Computed values

Within transition-state theory on rev-vdW-DF2//r2SCAN+rVV10 (no better than guessing on published processes), the initial uptake of (cyclopentadienyl)trimethoxohafnium with no inhibitor on bare Cu(111) as against amorphous Ta₂O₅ with 4.7 × 10¹⁴ OH/cm² (p_precursor = 10 Pa) (remark: this method missed its lab check on sticking probabilities; first steps on ideal surfaces, not a film's selectivity; one patch of a glass that a learned potential made; the limits are for a further step that takes 1 s or no time; the slab has a lower form; this approach missed its lab check on selectivity) is found to have a lower limit of log10 of the uptake rate on Cu(111) over that on Ta2O5 (150 °C) of -7.9, a lower limit of log10 of the uptake rate on Cu(111) over that on Ta2O5 (250 °C) of -10.0, a lower limit of log10 of the uptake rate on Cu(111) over that on Ta2O5 (350 °C) of -11.2, a upper limit of log10 of the uptake rate on Cu(111) over that on Ta2O5 (150 °C) of -6.7, a upper limit of log10 of the uptake rate on Cu(111) over that on Ta2O5 (250 °C) of -7.0 and a upper limit of log10 of the uptake rate on Cu(111) over that on Ta2O5 (350 °C) of -6.9.